Formula  Symmetry  System  Method  Result
manganese cobalt tin oxide (MnCoSn2O6)  #146  biaxially strained by -2.4% in the (0001) plane  rigid-ion Morse (force field)  energy difference ΔE with respect to the unstrained lattice 12.18 meV per atom; average in-plane stress (tensile positive) -7.176 GPa
intermetallic RuCo5Ni  #8  +2.4% [010] uniaxial strain  vdW-DF-cx  net spin moment 1.2 μB per atom
intermetallic FeCoNi  #44  -0.5% [010] uniaxial strain  PET-OMat-S (machine-learned potential)  volume 11 Å^3/atom
intermetallic MnFeCo6  #123  -  MACE-MPA-0 (machine-learned potential)  B0 144 GPa